First-principles data

gas-phase dissociative ionization e⁻ + Pd(allyl)H → PdH⁺ + allyl + 2 e⁻
functional: CCSD(T)//ωB97X-D3(BJ)
remark: not checked against measurements
thermochemical reaction threshold ΔE(0 K): 10.82 eV

F-atom loss on electron ionization of gaseous BF2(NH3) (products: BF(NH3)⁺ + F + 2 e⁻)
functional: r²SCAN-D4//ωB97X-D3(BJ)
remark: not checked against measurements
thermochemical reaction threshold ΔE(0 K): 12.70 eV

the gas-phase dissociative ionization e⁻ + TiF3Cl → TiF2Cl + F⁺ + 2 e⁻
functional: CCSD(T)//ωB97X-D3(BJ)
remark: not checked against measurements; some of this molecule's thresholds have a large triples correction
thermochemical reaction threshold ΔE(0 K): 22.99 eV

the gas-phase dissociative electron attachment e⁻ + TaS2 → TaS⁻ + S
functional: r²SCAN-D4//ωB97X-D3(BJ)
remark: not checked against measurements
thermochemical reaction threshold ΔE(0 K): 4.35 eV